Computed values

| compound | symmetry | functional | remark | result |
|---|---|---|---|---|
| tetragonal CrTiNbO6 | P42nm | r2SCAN+U | - | m_e* (∥ ab) 1.7 m₀; electron mass parallel to the c-axis 1.1 m₀ |
| monoclinic La2Ru2Al3 | C2/m | r2SCAN | - | bulk modulus B 94 GPa |
| monoclinic KPb2PuBr8 | P2/m | r2SCAN+U | - | net magnetization 0.4 μB per atom |
| orthorhombic TlHgZrF7 | Cmcm | r2SCAN | - | electron effective mass along the a axis 0.73 m₀; electron effective mass along b 0.85 m₀; electron mass parallel to the c-axis 1.0 m₀ |
| triclinic C11H19ClNNbOSi | P-1 | r2SCAN+rVV10 | - | volume 10 Å3/atom |
| Cs2MgCdBi2 | P-4m2 | r2SCAN+rVV10 | - | computed E_g 0.2 eV |
| hexagonal HoV6Sn6 | P6/mmm | r2SCAN | - | Re(ε) at 633 nm 2.7; ε″(633 nm) 16 |
| KSi2P3 | C2/c | r2SCAN | - | band gap pressure coefficient -8.7 meV/GPa; computed band-gap deformation potential dE_g/d ln V 0.39 eV; computed rate of change of the minimum vertical gap with the natural logarithm of volume 0.75 eV; bulk modulus (K) 44.7 GPa |
| hexagonal YMoGe3 | P63/mmc | r2SCAN | metallic, and in good metals electrons carry most of the heat | bulk modulus divided by modulus of rigidity 2.55; longitudinal wave velocity 5.15 km/s; transverse speed of sound 2.61 km/s; Debye-averaged speed of sound 2.93 km/s; T_Debye 327 K; minimum phonon thermal conductivity 0.81 W m-1 K-1 |
| Pd4AuIn | C2/m | r2SCAN | - | heat of formation -0.4 eV per atom |
| Ag2WS4 | I-42m | r2SCAN+rVV10 | - | principal component of the electric field gradient at the silver site -5.18 ×10²¹ V/m²; EFG asymmetry (Ag) 0.12; principal component of the electric field gradient at the tungsten site -9.61 ×10²¹ V/m²; EFG asymmetry (W) 0.00; principal component of the electric field gradient at the sulfur site -3.47 ×10²¹ V/m²; EFG asymmetry (S) 0.71 |
| Rb3Cu2NiF9 | P-3m1 | HSE06 | - | maximum absolute local magnetic moment on Ni (atomic-sphere integration) 1.75 Bohr magnetons; maximum absolute local magnetic moment on Cu (atomic-sphere integration) 0.85 Bohr magnetons |
| hexagonal Ti2Fe3Ir | P63/mmc | r2SCAN | - | imaginary part of the dielectric constant due to interband transitions at 3 eV 18; imaginary part of the dielectric constant due to interband transitions at 5 eV 8.4 |
| monoclinic La5Nb2O12 | C2/m | r2SCAN | - | La 5d electron count per atom (filled states) 1.1; VBM-referenced center of mass of the occupied La 5d partial DOS -4.20 eV; La 4f electron count per atom (filled states) 0.2; VBM-referenced center of mass of the occupied La 4f partial DOS -3.30 eV; Nb 4d electron count per atom (filled states) 2.7; VBM-referenced center of mass of the occupied Nb 4d partial DOS -5.33 eV |
| monoclinic MgPt3B | C2 | r2SCAN | - | 5d-projected local density of states at the Fermi level per eV per platinum atom 0.24; 2p-projected local density of states at the Fermi level per eV per boron atom 0.25 |
| triclinic C13H21ClO4 | P-1 | r2SCAN+rVV10 | - | mean net atomic charge of C from Bader analysis 0.28 e; mean net atomic charge of H from Bader analysis 0.07 e; mean net atomic charge of O from Bader analysis -1.19 e; mean net atomic charge of Cl from Bader analysis -0.33 e |